- Nb₄AlSnC₂ (P-6m2, No. 187): HSE06 hybrid DFT (remark: doubtful: it includes the strain energy of another functional's geometry) ΔHf -0.60 eV atom⁻¹
- Ta₂NbMoS₈ (Pmm2, No. 25): TM (remark: doubtful: it includes the strain energy of another functional's geometry) ΔHf -1.11 eV atom⁻¹
- BaPtNiAs₂ (I-4m2, No. 119): HSE06 hybrid DFT ΔHf -0.75 eV atom⁻¹
- Li₂HgSnSSe₃ (Cm, No. 8): DFT-LDA (remark: doubtful: it includes the strain energy of another functional's geometry) ΔHf -0.71 eV atom⁻¹
- ordered MgGeP₁.₅Sb₀.₅ (C2, No. 5): MS1 (remark: doubtful: it includes the strain energy of another functional's geometry) ΔHf -0.28 eV atom⁻¹
- AuCuIn4 (I422): PET-OMat-S (machine-learned potential) ΔHf -0.08 eV atom⁻¹
- HfRh2Co (P4/mmm): MACE-MPA-0 (machine-learned potential) ΔHf -0.58 eV atom⁻¹
- Mn₃B₄ (Immm, No. 71): GGA-PBEsol ΔHf -0.46 eV atom⁻¹ [experiment: formation enthalpy -236.4 kJ/mol, or -0.35 eV/atom (orthorhombic, 298 K)]
- ordered Sn₀.₅Ge₀.₅S₀.₂₅Se₀.₇₅ (R3m, No. 160): HSE06 hybrid DFT ΔHf -0.26 eV atom⁻¹
- Hf3ZrH8 (I4/mmm): r2SCAN meta-GGA ΔHf -0.57 eV atom⁻¹
- Ga3AlO6 (R-3): GGA-PBEsol ΔHf -2.18 eV atom⁻¹
- W₂Co (I4/mcm, No. 140): GGA-PBEsol ΔHf -0.02 eV atom⁻¹
- ZrCuAg (I4mm, No. 107): GGA-PBEsol ΔHf -0.09 eV atom⁻¹
- LaSc₂NO₂ (P-3m1, No. 164): GGA-PBEsol ΔHf -2.73 eV atom⁻¹
- HfNb₂Si₆ (C222, No. 21): r2SCAN meta-GGA ΔHf -0.52 eV atom⁻¹
- In6PSb5 (Pmm2): r2SCAN meta-GGA ΔHf -0.24 eV atom⁻¹